According to DLPNO-CCSD(T)/CBS//B3LYP-D4 plus ωB97M-V/SMD solvation, acid hydrolysis of the Si–O bond in the SiO₂ cluster model Si(OH)₂F-OSi(OH)₃ by aqueous H₃O⁺ (1 explicit waters beyond the reactants, c(etchant) = 1 mol/L, associative) (remark: this method missed its lab check; with so few waters the separated reactants lie too high, so the etchant seems too reactive) has a Gibbs energy of the reactant complex relative to the separated reactants (25 °C) of 28.2 kJ/mol, a Gibbs energy of the first transition state relative to the separated reactants (Si-O forms, 25 °C) of 64.7 kJ/mol, a Gibbs energy of the first intermediate relative to the separated reactants (adduct, 25 °C) of 63.6 kJ/mol, a Gibbs energy of the second transition state relative to the separated reactants (H transfer, 25 °C) of 93.4 kJ/mol, a Gibbs energy of the second intermediate relative to the separated reactants (adduct, 25 °C) of 92.0 kJ/mol and a Gibbs energy of the third transition state relative to the separated reactants (H transfer, 25 °C) of 95.2 kJ/mol.

At the PBE0-D3(BJ)/SMD//B3LYP-D4 level, the aqueous-phase reaction of H2O with GeH₂(GeH₃)-GeH₃ (Ge cluster model) that breaks the Ge-Ge bond (+2 explicit H2O, pure H2O, direct, no adduct) (remark: this method missed its lab check) shows a Gibbs energy of the reactant complex relative to the separated reactants (25 °C) of 18.8 kJ/mol, a Gibbs energy of the first transition state relative to the separated reactants (Ge-O forms, Ge-Ge breaks and H transfer, 25 °C) of 174.6 kJ/mol, a Gibbs energy of the intermediate relative to the separated reactants (with the bond broken and a new group on the center, 25 °C) of 163.8 kJ/mol and a Gibbs energy of the product complex relative to the separated reactants (25 °C) of 49.7 kJ/mol.

According to ωB97M-V/C-PCM//B3LYP-D4, H₂SO₅ oxidation of the Si–H bond of the Si model cluster Si(SiH₃)(OH)₂–H in water (+3 explicit H2O, [preassociated etchant] = 1 M, stepwise oxidation) (remark: this method missed its lab check) has a Gibbs energy of the reactant complex relative to the separated reactants (25 °C) of 13.2 kJ/mol, a Gibbs energy of the first transition state relative to the separated reactants (Si-O forms and H transfer, 25 °C) of 57.4 kJ/mol, a Gibbs energy of the intermediate relative to the separated reactants (adduct, 25 °C) of 38.0 kJ/mol, a Gibbs energy of the second transition state relative to the separated reactants (H-O forms, Si-H breaks, O-O breaks and 2 H transfers, 25 °C) of 97.6 kJ/mol and a Gibbs energy of the product complex relative to the separated reactants (25 °C) of -448.8 kJ/mol.

According to PBE0-D3(BJ)/SMD//B3LYP-D4, the aqueous cleavage of the Sc-O bond of ScCl2(H2O)-OSc(OH)2(H2O) (a cluster model of Sc2O3) by HF with H3O⁺ (3 further explicit waters, etchant at 1 mol/L, its parts already together, a path on which the metal first binds the new group) (remark: this method missed its lab check; includes the metal's uptake of water; the metal may hold too few waters; forms with a further bridge, which can be much lower, were left out) has a Gibbs energy of the reactant complex relative to the separated reactants (25 °C) of -148.5 kJ/mol, a Gibbs energy of the first transition state relative to the separated reactants (Sc-F forms, 25 °C) of -112.8 kJ/mol, a Gibbs energy of the intermediate relative to the separated reactants (with the bond whole and a new group other than water on the metal, 25 °C) of -167.9 kJ/mol, a Gibbs energy of the second transition state relative to the separated reactants (Sc-O breaks, 25 °C) of -121.9 kJ/mol and a Gibbs energy of the product complex relative to the separated reactants (25 °C) of -160.1 kJ/mol.

At the PBE0-D3(BJ)/SMD//B3LYP-D4 level, the Si-C bond-breaking step in wet etching of low-k SiCOH (modeled by the Si(OH)₃-CH₃ cluster) by HF in water (1 explicit waters beyond the reactants, c(etchant) = 1 mol/L, associative) (remark: this method missed its lab check) shows a Gibbs energy of the reactant complex relative to the separated reactants (25 °C) of 15.7 kJ/mol, a Gibbs energy of the first transition state relative to the separated reactants (Si-F forms, 25 °C) of 170.8 kJ/mol, a Gibbs energy of the intermediate relative to the separated reactants (adduct, 25 °C) of 149.3 kJ/mol, a Gibbs energy of the second transition state relative to the separated reactants (Si-C breaks and H transfer, 25 °C) of 160.4 kJ/mol and a Gibbs energy of the product complex relative to the separated reactants (25 °C) of -85.2 kJ/mol.

At the DLPNO-CCSD(T)/CBS//B3LYP-D4 plus ωB97M-V/SMD solvation level, the two-HF pathway for Si–N cleavage of the silicon nitride model cluster Si(NH₂)F₂-NHSiH₃ in water (associative route in 1 M pre-associated etchant with 3 extra explicit solvent waters) (remark: this method missed its lab check) shows a Gibbs energy of the reactant complex relative to the separated reactants (25 °C) of 35.6 kJ/mol, a Gibbs energy of the first transition state relative to the separated reactants (Si-F forms, 25 °C) of 38.8 kJ/mol, a Gibbs energy of the first intermediate relative to the separated reactants (adduct, 25 °C) of -41.0 kJ/mol, a Gibbs energy of the second transition state relative to the separated reactants (Si-F forms and H transfer, 25 °C) of -17.2 kJ/mol, a Gibbs energy of the second intermediate relative to the separated reactants (adduct, 25 °C) of -38.9 kJ/mol and a Gibbs energy of the third intermediate relative to the separated reactants (adduct, 25 °C) of -120.7 kJ/mol.

At the LC-ωPBE-D3(BJ)/SMD//B3LYP-D4 level, the aqueous oxidation of the Si-As bond of SiF3-AsH2 (a cluster model of arsenic-doped silicon) by H2O2 (3 extra explicit H2O, [etchant] = 1 M, multistep oxidation pathway) (remark: this method missed its lab check) shows a Gibbs energy of the reactant complex relative to the separated reactants (25 °C) of 36.2 kJ/mol, a Gibbs energy of the first transition state relative to the separated reactants (Si-O forms and H transfer, 25 °C) of 38.5 kJ/mol, a Gibbs energy of the intermediate relative to the separated reactants (adduct, 25 °C) of 33.3 kJ/mol, a Gibbs energy of the second transition state relative to the separated reactants (As-O forms, Si-As breaks, O-O breaks and H transfer, 25 °C) of 85.0 kJ/mol and a Gibbs energy of the product complex relative to the separated reactants (25 °C) of -377.7 kJ/mol.

At the PBE0-D3(BJ)/SMD//B3LYP-D4 level, the aqueous cleavage of the Si-O bond of SiH3-OH by water (3 further explicit waters, in pure water, associative path) (remark: this method missed its lab check) shows a Gibbs energy of the reactant complex relative to the separated reactants (25 °C) of 7.2 kJ/mol, a Gibbs energy of the intermediate relative to the separated reactants (adduct, 25 °C) of 85.6 kJ/mol and a Gibbs energy of the product complex relative to the separated reactants (25 °C) of 7.1 kJ/mol.

At the r2SCAN-D4/SMD//B3LYP-D4 level, the aqueous reaction in which H₂O₂ combined with NH₃ oxidizes the silicon–silicon bond of Si(SiH₃)₃-SiH₃ (a molecular model of silicon) (+3 explicit H2O, [preassociated etchant] = 1 M, stepwise oxidation) (remark: this method missed its lab check) shows a Gibbs energy of the reactant complex relative to the separated reactants (25 °C) of 27.9 kJ/mol, a Gibbs energy of the intermediate relative to the separated reactants (with the bond whole, 25 °C) of 50.4 kJ/mol, a Gibbs energy of the second transition state relative to the separated reactants (Si-O forms, Si-Si breaks and O-O breaks, 25 °C) of 41.1 kJ/mol and a Gibbs energy of the product complex relative to the separated reactants (25 °C) of -439.1 kJ/mol.

At the ωB97M-V/C-PCM//B3LYP-D4 level, Si-C bond oxidation of Si(OH)₂F-CH₂SiH₃ (cluster model for SiC or SiCO) by aqueous peroxyacetic acid (3 extra explicit H2O, [etchant] = 1 M, multistep oxidation pathway) (remark: this method missed its lab check) shows a Gibbs energy of the reactant complex relative to the separated reactants (25 °C) of 20.9 kJ/mol, a Gibbs energy of the intermediate relative to the separated reactants (adduct, 25 °C) of 73.1 kJ/mol and a Gibbs energy of the product complex relative to the separated reactants (25 °C) of -291.7 kJ/mol.

According to LC-ωPBE-D3(BJ)/SMD//B3LYP-D4, the aqueous cleavage of the Si-O bond of SiH(GeH3)2-OH (a cluster model of SiGe) by water (helped by H3PO4) (3 further explicit waters, etchant at 1 mol/L, associative path) (remark: this method missed its lab check) has a Gibbs energy of the reactant complex relative to the separated reactants (25 °C) of 16.7 kJ/mol, a Gibbs energy of the first transition state relative to the separated reactants (Si-O forms and 2 H transfers, 25 °C) of 61.8 kJ/mol, a Gibbs energy of the intermediate relative to the separated reactants (adduct, 25 °C) of 62.8 kJ/mol and a Gibbs energy of the product complex relative to the separated reactants (25 °C) of 20.2 kJ/mol.

According to LC-ωPBE-D3(BJ)/SMD//B3LYP-D4, the wet-etch step in which aqueous OH⁻ and N(CH₃)₄⁺ together break the Si-Ge bond of the SiGe model SiH₃-GeH₃ (associative route in 1 M pre-associated etchant with 3 extra explicit solvent waters) (remark: this method missed its lab check) has a Gibbs energy of the reactant complex relative to the separated reactants (25 °C) of 23.7 kJ/mol, a Gibbs energy of the first transition state relative to the separated reactants (Si-O forms, 25 °C) of 49.6 kJ/mol, a Gibbs energy of the first intermediate relative to the separated reactants (adduct, 25 °C) of 29.2 kJ/mol, a Gibbs energy of the second intermediate relative to the separated reactants (with the bond broken and a new group on the center, 25 °C) of 22.8 kJ/mol, a Gibbs energy of the third transition state relative to the separated reactants (H transfer, 25 °C) of 23.6 kJ/mol and a Gibbs energy of the product complex relative to the separated reactants (25 °C) of -57.7 kJ/mol.

According to DLPNO-CCSD(T)/CBS//B3LYP-D4 plus ωB97M-V/SMD solvation, the oxidation of the Si–Ge bond in the SiGe cluster model SiH₂(GeH₃)-GeH₃ by HO₂⁻ in water (non-concerted oxidation, 1 mol dm⁻³ etchant, no further explicit water molecules) (remark: this method missed its lab check; with so few waters the separated reactants lie too high, so the etchant seems too reactive) has a Gibbs energy of the reactant complex relative to the separated reactants (25 °C) of 24.2 kJ/mol, a Gibbs energy of the intermediate relative to the separated reactants (adduct, 25 °C) of -15.8 kJ/mol, a Gibbs energy of the second transition state relative to the separated reactants (Ge-O forms, Si-Ge breaks and O-O breaks, 25 °C) of 5.7 kJ/mol and a Gibbs energy of the product complex relative to the separated reactants (25 °C) of -434.6 kJ/mol.

At the r2SCAN-D4/SMD//B3LYP-D4 level, the aqueous oxidation of the Si-Sb bond of SiH2(OH)-SbH2 (a cluster model of antimony-doped silicon) by H2SO5 (concerted oxidation pathway, 3 extra explicit waters, 1 mol L⁻¹ pre-associated etchant) (remark: this method missed its lab check) shows a Gibbs energy of the reactant complex relative to the separated reactants (25 °C) of 13.9 kJ/mol, a Gibbs energy of the transition state relative to the separated reactants (Si-O forms, Sb-O forms, Si-Sb breaks, O-O breaks and 2 H transfers, 25 °C) of 53.3 kJ/mol and a Gibbs energy of the product complex relative to the separated reactants (25 °C) of -418.9 kJ/mol.

At the PBE0-D3(BJ)/SMD//B3LYP-D4 level, the cleavage of the Si–Si bond in the Si cluster model Si(SiH₃)F₂-SiH₃ by aqueous OH⁻ (6 extra explicit H2O, [etchant] = 1 M, associative pathway) (remark: this method missed its lab check) shows a Gibbs energy of the reactant complex relative to the separated reactants (25 °C) of 27.7 kJ/mol, a Gibbs energy of the first intermediate relative to the separated reactants (adduct, 25 °C) of -46.5 kJ/mol, a Gibbs energy of the second intermediate relative to the separated reactants (with the bond broken and a new group on the center, 25 °C) of -9.5 kJ/mol, a Gibbs energy of the third transition state relative to the separated reactants (2 H transfers, 25 °C) of -15.2 kJ/mol and a Gibbs energy of the product complex relative to the separated reactants (25 °C) of -140.0 kJ/mol.

At the ωB97M-V/C-PCM//B3LYP-D4 level, the reaction of F⁻(aq) with the low-k SiOCH model cluster Si(OH)₃-CH₃ that breaks the Si–C bond (2 extra explicit H2O, [etchant] = 1 M, associative pathway) (remark: this method missed its lab check) shows a Gibbs energy of the reactant complex relative to the separated reactants (25 °C) of -4.7 kJ/mol, a Gibbs energy of the first transition state relative to the separated reactants (Si-F forms, 25 °C) of 43.2 kJ/mol, a Gibbs energy of the intermediate relative to the separated reactants (adduct, 25 °C) of 26.6 kJ/mol, a Gibbs energy of the second transition state relative to the separated reactants (Si-C breaks and H transfer, 25 °C) of 139.9 kJ/mol and a Gibbs energy of the product complex relative to the separated reactants (25 °C) of -66.6 kJ/mol.

At the ωB97M-V/SMD//B3LYP-D4 level, In–N bond cleavage in InCl₂(H₂O)-NHIn(OH)₂(H₂O) (a cluster model of InN) by HCl in aqueous solution (extra explicit H2O: 3, etchant: 1 mol/L, preassociated, pathway: metal binds incoming ligand first) (remark: this method missed its lab check; includes the metal's uptake of water; the metal may hold too few waters; forms with a further bridge, which can be much lower, were left out) shows a Gibbs energy of the reactant complex relative to the separated reactants (25 °C) of -75.2 kJ/mol, a Gibbs energy of the first transition state relative to the separated reactants (In-Cl forms, 25 °C) of -61.4 kJ/mol, a Gibbs energy of the intermediate relative to the separated reactants (with the bond whole and a new group other than water on the metal, 25 °C) of -82.3 kJ/mol, a Gibbs energy of the second transition state relative to the separated reactants (In-N breaks and 2 H transfers, 25 °C) of -15.5 kJ/mol and a Gibbs energy of the product complex relative to the separated reactants (25 °C) of -97.2 kJ/mol.

According to r2SCAN-D4/SMD//B3LYP-D4, the aqueous cleavage of the Si-O bond of Si(C(CH3)3)(CH3)2-OSiH3 (a cluster model of a silylated oxide or low-k film) by water (+3 explicit H2O, pure H2O, direct, no adduct) (remark: this method missed its lab check) has a Gibbs energy of the reactant complex relative to the separated reactants (25 °C) of 16.4 kJ/mol, a Gibbs energy of the transition state relative to the separated reactants (Si-O forms, Si-O breaks and 4 H transfers, 25 °C) of 151.2 kJ/mol and a Gibbs energy of the product complex relative to the separated reactants (25 °C) of 22.9 kJ/mol.

At the ωB97M-V/SMD//B3LYP-D4 level, the aqueous cleavage of the Si-O bond of SiF-O at a corner of the cube Si8O12, whose other corners bear H (a cluster model of SiO2) by F⁻ (3 extra explicit H2O, [etchant] = 1 M, associative pathway) (remark: this method missed its lab check) shows a Gibbs energy of the reactant complex relative to the separated reactants (25 °C) of 36.8 kJ/mol, a Gibbs energy of the first transition state relative to the separated reactants (Si-F forms, 25 °C) of 39.2 kJ/mol, a Gibbs energy of the intermediate relative to the separated reactants (adduct, 25 °C) of 17.1 kJ/mol, a Gibbs energy of the second transition state relative to the separated reactants (Si-O breaks, 25 °C) of 66.0 kJ/mol and a Gibbs energy of the product complex relative to the separated reactants (25 °C) of 2.9 kJ/mol.

At the PBE0-D3(BJ)/SMD//B3LYP-D4 level, Si-O bond breaking by H₂F₃⁻(aq) in SiO₂ modeled as a Si(OSiH₃)(OH)F-OSiH₃ cluster (3 extra explicit H2O, [etchant] = 1 M, associative pathway) (remark: this method missed its lab check) shows a Gibbs energy of the reactant complex relative to the separated reactants (25 °C) of 15.8 kJ/mol, a Gibbs energy of the first transition state relative to the separated reactants (Si-F forms, 25 °C) of 40.2 kJ/mol, a Gibbs energy of the first intermediate relative to the separated reactants (adduct, 25 °C) of 21.5 kJ/mol, a Gibbs energy of the second intermediate relative to the separated reactants (adduct, 25 °C) of 38.9 kJ/mol, a Gibbs energy of the third transition state relative to the separated reactants (Si-O breaks, 25 °C) of 44.9 kJ/mol and a Gibbs energy of the product complex relative to the separated reactants (25 °C) of 4.3 kJ/mol.

According to LC-ωPBE-D3(BJ)/SMD//B3LYP-D4, the aqueous cleavage of the Ga-N bond of Ga(OH)₂(H₂O)-NHGa(OH)₂(H₂O) (a cluster model of GaN) by oxalic acid (with 3 extra explicit water molecules and 1 M etchant, route where the new group first attaches to the metal) (remark: this method missed its lab check; includes the metal's uptake of water; the metal may hold too few waters; forms with a further bridge, which can be much lower, were left out) has a Gibbs energy of the reactant complex relative to the separated reactants (25 °C) of -24.2 kJ/mol, a Gibbs energy of the first transition state relative to the separated reactants (Ga-O forms and H transfer, 25 °C) of -5.8 kJ/mol, a Gibbs energy of the first intermediate relative to the separated reactants (with the bond whole and a new group other than water on the metal, 25 °C) of -27.6 kJ/mol, a Gibbs energy of the second transition state relative to the separated reactants (Ga-O forms, 25 °C) of -27.3 kJ/mol and a Gibbs energy of the second intermediate relative to the separated reactants (with the bond whole and a new group other than water on the metal, 25 °C) of -74.5 kJ/mol.

According to PBE0-D3(BJ)/SMD//B3LYP-D4, acid hydrolysis of the Si–O bond in the SiO₂ cluster model SiF₃-OSiH₃ by aqueous H₃O⁺ (2 extra explicit H2O, [etchant] = 1 M, associative pathway) (remark: this method missed its lab check; probably too high, as the hydronium must stay beside the bond) has a Gibbs energy of the reactant complex relative to the separated reactants (25 °C) of 30.0 kJ/mol, a Gibbs energy of the first intermediate relative to the separated reactants (adduct, 25 °C) of 59.6 kJ/mol, a Gibbs energy of the second transition state relative to the separated reactants (2 H transfers, 25 °C) of 66.9 kJ/mol, a Gibbs energy of the second intermediate relative to the separated reactants (adduct, 25 °C) of 65.2 kJ/mol and a Gibbs energy of the product complex relative to the separated reactants (25 °C) of 45.1 kJ/mol.

At the LC-ωPBE-D3(BJ)/SMD//B3LYP-D4 level, H₃PO₄ etching of the Sn-O bond of the Sn(OH)₃-OGa(OH)₂(H₂O) cluster (model of an In, Ga, Zn or Sn oxide, e.g. IGZO or ITO) in water (with 3 extra explicit water molecules and 1 M etchant, route where the new group first attaches to the metal) (remark: this method missed its lab check; includes the metal's uptake of water; the metal may hold too few waters; forms with a further bridge, which can be much lower, were left out) shows a Gibbs energy of the reactant complex relative to the separated reactants (25 °C) of -72.5 kJ/mol, a Gibbs energy of the first transition state relative to the separated reactants (Sn-O forms, 25 °C) of -49.7 kJ/mol, a Gibbs energy of the intermediate relative to the separated reactants (with the bond whole and a new group other than water on the metal, 25 °C) of -108.4 kJ/mol, a Gibbs energy of the second transition state relative to the separated reactants (Sn-O breaks and 2 H transfers, 25 °C) of -41.4 kJ/mol and a Gibbs energy of the product complex relative to the separated reactants (25 °C) of -79.3 kJ/mol.

According to DLPNO-CCSD(T)/CBS//B3LYP-D4 plus ωB97M-V/SMD solvation, the aqueous oxidation of the Si-H bond of SiH2(CH3)-H (a cluster model of hydrogen-rich SiC or SiCO) by peracetic acid (3 further explicit waters, etchant at 1 mol/L, multistep oxidation) (remark: this method missed its lab check) has a Gibbs energy of the reactant complex relative to the separated reactants (25 °C) of 23.6 kJ/mol, a Gibbs energy of the first transition state relative to the separated reactants (Si-O forms, 25 °C) of 134.2 kJ/mol, a Gibbs energy of the intermediate relative to the separated reactants (adduct, 25 °C) of 124.4 kJ/mol, a Gibbs energy of the second transition state relative to the separated reactants (H-O forms, Si-H breaks, O-O breaks and H transfer, 25 °C) of 144.3 kJ/mol and a Gibbs energy of the product complex relative to the separated reactants (25 °C) of -416.6 kJ/mol.